Computed values

Formula; Case; Method; Remark; In 1s binding energy shift without final-state effects, relative to the In average in the defect-free film [eV]; Initial-state ΔBE(In 1s) vs. the same atom without the defect [eV]
amorphous InGaZnO4; "In atom (with a share of the trapped electrons; neighbours O at 2.09, 2.21, 2.28 and 2.36 Å; nearest metal Zn at 2.52 Å; 2.92 Å from the defect) at interstitial H (charge -1; as a hydroxyl; nearest metals Zn at 2.6 Å, Ga at 2.7 Å, In at 2.7 Å, Zn at 2.8 Å and Ga at 2.8 Å)"; r2SCAN; "not checked against measurements; a learned potential made the glass; metals trap two of the electrons, and in HSE06 such forms are almost never as stable as charge +1; without the cell's charged background, about 0.2 eV higher per unit of positive charge; with the core hole its sign may differ"; 0.25; -0.02